With r2SCAN+rVV10, we obtain for the (015) surface of RhPt2 (Immm) a work function of 5.25 eV.